IrIn6 (P4/mmm), +1.5% biaxial strain in the (110) plane by DFT (PBEsol) (remark: without LO-TO splitting) -> highest zone-center phonon frequency 163 cm-1